Calculated properties

compound	space group	system	method	D(E) averaged from about 0.2 eV below to about 0.2 eV above EF [states/eV per atom]
YScPd	Pnma	(001) surface, 12.5 Å film	hybrid DFT (HSE06)	0.907
ZrTaAlC	No. 186	(10-10) surface plane, thickness t = 5.5 Å	hybrid DFT (HSE06)	0.433
Ti6Ga2As	No. 189	-	rMS-RPBEl	0.767
SrRh2Bi2	P21/m	(010) surface, 4.7 Å film	MS0	0.550